| Crystal | Space group | Theory | Result | observed |
|---|---|---|---|---|
| B2 YZn | Pm-3m | DFT (r2SCAN) | density 5.65 g cm⁻³; decomposition energy (negative if stable) -22 meV/atom; E$_{coh}$ 3.18 eV per atom; density of states at the Fermi level 0.95 per eV per atom | - |
| HgGa2Se2 | R-3m | rev-vdW-DF2 | density 6.03 g cm⁻³; decomposition energy (negative if stable) 25 meV/atom | - |
| Fe$_{3}$Co$_{5}$ | Cmmm, no. 65 | DFT (r2SCAN) | density 8.49 g cm⁻³; decomposition energy (negative if stable) 15 meV/atom; E$_{coh}$ 4.85 eV per atom; density of states at the Fermi level 0.68 per eV per atom | - |
| monoclinic As2Se3 | P21/c | r²SCAN+rVV10 | density 4.91 g cm⁻³; decomposition energy (negative if stable) -34 meV/atom; E$_{coh}$ 2.98 eV per atom | density 4.85 g/cm³ (monoclinic, single crystal, 293 K); As2Se3 (phase not stated): cohesive energy 2.93 eV per atom (heats of formation) |
| Al$_{2}$GeS | P-4m2, no. 115 | DFT (r2SCAN) | density 3.00 g cm⁻³; E$_{coh}$ 3.98 eV per atom | - |
| MnCo$_{4}$ | I4/m, no. 87 | DFT (r2SCAN) | density 8.43 g cm⁻³; decomposition energy (negative if stable) 106 meV/atom; E$_{coh}$ 4.41 eV per atom; density of states at the Fermi level 0.67 per eV per atom | - |
| NiTi$_{7}$(CO$_{3}$)$_{16}$ | P-1, no. 2 | DFT (r2SCAN) | density 2.71 g cm⁻³; decomposition energy (negative if stable) 68 meV/atom; E$_{coh}$ 5.96 eV per atom | - |
| Er$_{2}$OsCd | P4/mmm, no. 123 | r²SCAN+rVV10 | density 12.18 g cm⁻³; decomposition energy (negative if stable) -36 meV/atom; density of states at the Fermi level 0.57 per eV per atom | - |
| ZnBeTe$_{2}$ | I-42d, no. 122 | DFT (r2SCAN) | density 5.38 g cm⁻³; decomposition energy (negative if stable) 7 meV/atom; E$_{coh}$ 2.96 eV per atom | - |
| Sr4Mg3Ga5 | P63/mmc | r²SCAN+rVV10 | density 4.25 g cm⁻³; decomposition energy (negative if stable) 108 meV/atom; E$_{coh}$ 2.70 eV per atom; density of states at the Fermi level 0.36 per eV per atom | - |
| Hg$_{27}$OS$_{26}$ | F-43m, no. 216 | HSEsol | density 7.80 g cm⁻³; decomposition energy (negative if stable) 34 meV/atom | - |
| TlCd(NO2)3 | R3 | r²SCAN+rVV10 | density 5.08 g cm⁻³; decomposition energy (negative if stable) 108 meV/atom; E$_{coh}$ 3.71 eV per atom | - |
| YSi$_{2}$ | P6/mmm, no. 191 | DFT (PBEsol) | density 4.32 g cm⁻³; decomposition energy (negative if stable) 80 meV/atom; density of states at the Fermi level 0.67 per eV per atom | density 4.265 g/cm³ (hexagonal, X-ray) |
| Ba$_{2}$Ni$_{2}$Hg | Cmmm, no. 65 | DFT (r2SCAN) | density 7.17 g cm⁻³; decomposition energy (negative if stable) 161 meV/atom; E$_{coh}$ 2.87 eV per atom; density of states at the Fermi level 0.73 per eV per atom | - |
| Sr$_{3}$Sn$_{2}$O$_{7}$ | Cmcm, no. 63 | r²SCAN+rVV10 | density 6.02 g cm⁻³; decomposition energy (negative if stable) 1 meV/atom; E$_{coh}$ 5.38 eV per atom | - |
| K$_{4}$SnO$_{4}$ | P-1, no. 2 | DFT (r2SCAN) | density 3.13 g cm⁻³; decomposition energy (negative if stable) -99 meV/atom; E$_{coh}$ 3.68 eV per atom | density 3.12 g/cm³ |
| BiTh2N2 | I4/mmm | DFT (r2SCAN) | density 9.94 g cm⁻³; decomposition energy (negative if stable) -171 meV/atom; E$_{coh}$ 6.47 eV per atom; density of states at the Fermi level 0.16 per eV per atom | density 10.3 g/cm³ (U2N2Sb type, body-centered tetragonal, X-ray density) |
| wurtzite-stannite Cu2CdGeS4 | Pmn21 | r²SCAN+rVV10 | density 4.68 g cm⁻³; decomposition energy (negative if stable) -4 meV/atom; E$_{coh}$ 3.75 eV per atom | density 4.6 g/cm³ (orthorhombic, calculated from X-ray cell) |
| Ce$_{2}$AuO$_{2}$ | I4/mmm, no. 139 | DFT (r2SCAN) | density 8.39 g cm⁻³; decomposition energy (negative if stable) 3 meV/atom; E$_{coh}$ 6.12 eV per atom; density of states at the Fermi level 0.58 per eV per atom | - |
| Ba$_{3}$BiO$_{6}$ | P2$_{1}$/c, no. 14 | DFT (r2SCAN) | density 6.47 g cm⁻³; decomposition energy (negative if stable) 70 meV/atom; E$_{coh}$ 4.68 eV per atom; density of states at the Fermi level 0.39 per eV per atom | - |
| LuPtSi | Pnma, no. 62 | DFT (r2SCAN) | density 12.44 g cm⁻³; decomposition energy (negative if stable) -44 meV/atom; E$_{coh}$ 6.16 eV per atom; density of states at the Fermi level 0.35 per eV per atom | - |
| Ag$_{2}$MgSiSe$_{4}$ | I-42m, no. 121 | r²SCAN+rVV10 | density 4.89 g cm⁻³; decomposition energy (negative if stable) 55 meV/atom; E$_{coh}$ 3.55 eV per atom | - |
| ScRhSi | Pnma | r²SCAN+rVV10 | density 6.17 g cm⁻³; decomposition energy (negative if stable) -77 meV/atom; E$_{coh}$ 6.12 eV per atom; density of states at the Fermi level 0.34 per eV per atom | - |
| Y$_{2}$Ti$_{3}$O$_{8}$Cl$_{2}$ | Pbcn, no. 60 | DFT (r2SCAN) | density 4.19 g cm⁻³; decomposition energy (negative if stable) 15 meV/atom; E$_{coh}$ 6.55 eV per atom | - |
| Nd$_{2}$O$_{2}$(O$_{2}$) | C2/m, no. 12 | DFT (r2SCAN) | density 6.69 g cm⁻³; decomposition energy (negative if stable) -58 meV/atom | - |
| Ca$_{2}$OSe | P4/nmm, no. 129 | r²SCAN+rVV10 | density 3.57 g cm⁻³; decomposition energy (negative if stable) 78 meV/atom; E$_{coh}$ 5.23 eV per atom | - |
| CaIrZn$_{3}$ | Cmcm, no. 63 | DFT (r2SCAN) | density 8.18 g cm⁻³; decomposition energy (negative if stable) 29 meV/atom; E$_{coh}$ 3.09 eV per atom; density of states at the Fermi level 0.46 per eV per atom | - |
| ZrAuGa$_{2}$ | P4/mmm, no. 123 | DFT (r2SCAN) | density 10.17 g cm⁻³; decomposition energy (negative if stable) -1 meV/atom; E$_{coh}$ 4.24 eV per atom; density of states at the Fermi level 0.33 per eV per atom | - |
| Hf$_{2}$Ni$_{3}$Rh$_{3}$ | Pmmm, no. 47 | DFT (r2SCAN) | density 12.53 g cm⁻³; decomposition energy (negative if stable) 0 meV/atom; E$_{coh}$ 6.03 eV per atom; density of states at the Fermi level 0.42 per eV per atom | - |
| BaHg$_{3}$Bi$_{2}$ | C2/m, no. 12 | r²SCAN+rVV10 | density 10.33 g cm⁻³; decomposition energy (negative if stable) 26 meV/atom; E$_{coh}$ 1.96 eV per atom; density of states at the Fermi level 0.32 per eV per atom | - |
| Y$_{5}$Cu$_{2}$Te$_{2}$ | Cmce, no. 64 | r²SCAN+rVV10 | density 5.91 g cm⁻³; decomposition energy (negative if stable) 29 meV/atom; E$_{coh}$ 4.67 eV per atom; density of states at the Fermi level 0.69 per eV per atom | - |
| CuAu-ordered CuAlSe2 | P-4m2 | DFT (r2SCAN) | density 4.79 g cm⁻³; decomposition energy (negative if stable) 12 meV/atom; E$_{coh}$ 3.88 eV per atom | CuAlSe2 (chalcopyrite, I-42d): density 4.7 g/cm³ |